Crystal & System & Theory & Remark & Result \\
\hline
a-In–Ga–Zn–O with cation ratio In:Ga:Zn = 3:1:1 & O atom (bonded to 2 In, 1 Ga and 1 Zn at 1.88 to 2.53 Å), quenched structure 6, no defects & LAK on r²SCAN geometries & such values missed their lab check; a learned potential made the glass; the sign means little, as η is near 1 & C_Q (e²qQ/h) of ¹⁷O 2.65 MHz \\
amorphous In-Zn oxide (In:Zn = 5:1) & O atom (bonded to 3 In and 1 Zn; to 4 In without the defect; 3.21 Å from the defect) at interstitial H (charge +1; as a hydroxyl; nearest metals In at 2.7 Å, Zn at 2.7 Å, In at 2.8 Å, In at 2.9 Å and In at 3.2 Å) & r²SCAN & such values missed their lab check; a learned potential made the glass; includes a lasting rearrangement of the glass & C_Q (e²qQ/h) of ¹⁷O 3.52 MHz; η (EFG) 0.32 \\
non-crystalline Ga-Zn oxide of metal composition Ga:Zn = 1:2 & O atom (bonded to 1 Ga and 3 Zn; 2.87 Å from the defect) at interstitial H (charge +1; as a hydroxyl; nearest metals Zn at 2.5 Å, Zn at 2.5 Å, Zn at 2.5 Å, Zn at 2.8 Å and Zn at 2.8 Å) & HSE06 on r²SCAN geometries & such values missed their lab check; a learned potential made the glass & C_Q (e²qQ/h) of ¹⁷O 2.59 MHz \\
amorphous In-Ga oxide (In:Ga = 1:2) & O atom (bonded to 3 Ga; 3.94 Å from the defect) at an O vacancy (charge +2; the missing O was bonded to 3 Ga; nearest metals Ga at 2.0 Å, Ga at 2.1 Å, Ga at 2.2 Å, In at 3.2 Å and Ga at 3.7 Å) & r²SCAN & such values missed their lab check; a learned potential made the glass; includes a lasting rearrangement of the glass & C_Q (e²qQ/h) of ¹⁷O 5.14 MHz; η (EFG) 0.38 \\
a-In–Ga–Zn–O with cation ratio In:Ga:Zn = 3:2:1 & O atom (bonded to 2 In and 1 Ga; 3.37 Å from the defect) at an O vacancy (charge 0; the missing O was bonded to 1 In, 2 Ga and 1 Zn; nearest metals In at 1.6 Å, Ga at 1.6 Å, Ga at 2.7 Å, Zn at 3.1 Å and Ga at 3.2 Å) & HSE06 on r²SCAN geometries & such values missed their lab check; a learned potential made the glass; the structure isn't a minimum in HSE06 & C_Q (e²qQ/h) of ¹⁷O 4.16 MHz \\
amorphous In-Ga-Zn oxide (In:Ga:Zn = 1:2:1) & O atom (bonded to 1 In and 2 Ga at 1.83 to 2.17 Å), defect-free, quenched sample 7 & r²SCAN with semicore states & such values missed their lab check; a learned potential made the glass & C_Q (e²qQ/h) of ¹⁷O 5.74 MHz \\
amorphous Ga-Zn oxide (Ga:Zn = 2:1) & O atom (bonded to 2 Ga and 2 Zn at 1.91 to 2.08 Å), defect-free, quenched sample 5 & LAK on r²SCAN geometries & such values missed their lab check; a learned potential made the glass; the sign means little, as η is near 1 & C_Q (e²qQ/h) of ¹⁷O 1.79 MHz \\
non-crystalline In-Ga oxide of metal composition In:Ga = 1:1 & O atom (bonded to 3 Ga; 3.84 Å from the defect) at interstitial H (charge +1; as a hydroxyl; nearest metals In at 2.4 Å, Ga at 2.4 Å, Ga at 2.5 Å, In at 2.6 Å and In at 3.8 Å) & r²SCAN & such values missed their lab check; a learned potential made the glass & C_Q (e²qQ/h) of ¹⁷O 6.86 MHz; η (EFG) 0.25 \\
non-crystalline In-Ga oxide of metal composition In:Ga = 2:1 & O atom (bonded to 3 In and 1 Ga at 1.89 to 2.48 Å), quenched structure 6, no defects & LAK on r²SCAN geometries & such values missed their lab check; a learned potential made the glass & C_Q (e²qQ/h) of ¹⁷O -3.20 MHz \\
amorphous In-Ga oxide (In:Ga = 1:5) & O atom (bonded to 1 In and 2 Ga; 3.82 Å from the defect) at interstitial H (charge -1; as a hydroxyl; nearest metals Ga at 2.5 Å, Ga at 2.5 Å, Ga at 2.6 Å, Ga at 2.6 Å and Ga at 2.9 Å) & r²SCAN & such values missed their lab check; a learned potential made the glass; metals trap two of the electrons, and in HSE06 such forms are almost never as stable as charge +1; includes a lasting rearrangement of the glass & C_Q (e²qQ/h) of ¹⁷O 6.03 MHz; η (EFG) 0.13 \\
amorphous In-Ga-Zn oxide (In:Ga:Zn = 2:1:3) & O atom (bonded to 1 In, 1 Ga and 2 Zn at 1.98 to 2.28 Å), defect-free, quenched sample 6 & LAK on r²SCAN geometries & such values missed their lab check; a learned potential made the glass & C_Q (e²qQ/h) of ¹⁷O 2.03 MHz \\
non-crystalline Ga-Zn oxide of metal composition Ga:Zn = 1:1 & O atom (bonded to 2 Ga and 2 Zn; 2.76 Å from the defect) at an O vacancy (charge +2; the missing O was bonded to 2 Ga and 1 Zn; nearest metals Ga at 1.7 Å, Ga at 2.0 Å, Zn at 2.3 Å, Ga at 2.6 Å and Ga at 2.7 Å) & LAK on r²SCAN geometries & such values missed their lab check; a learned potential made the glass & C_Q (e²qQ/h) of ¹⁷O 2.08 MHz \\